An In atom (with a share of the trapped electrons; neighbours O at 2.15, 2.22 and 2.36 Å; nearest metal Zn at 2.72 Å; 3.9 Å from the defect) at interstitial H (charge -1; as a hydroxyl; nearest metals Zn at 2.5 Å, Zn at 2.5 Å, Zn at 3.2 Å, Ga at 3.6 Å and In at 3.6 Å) in amorphous InGaZnO4 of low density (4.75 g/cm³) was studied in HSE06 on r²SCAN geometries (remark: such values missed their lab check, which had only other elements; a learned potential made the glass; metals trap two of the electrons, and in HSE06 such forms are almost never as stable as charge +1), where its ¹¹⁵In quadrupole coupling C_Q (eQV_zz/h) equals -375 MHz and its η (EFG) equals 0.51.